DFT results

## Sn_1 on clean MgO(100)
r²SCAN+rVV10 results
nearest-neighbor O distance at the saddle point of the minimum-barrier hop: 2.60 Å
perpendicular height at the transition state for the most favourable hop, referenced to the clean surface's highest atom: 2.25 Å
QTAIM (Bader) charge at the saddle point of the lowest-barrier hop: -0.13 e
abs(μ<sub>spin</sub>) on the adatom (Hirshfeld, easiest-hop saddle): 0.00 μ_B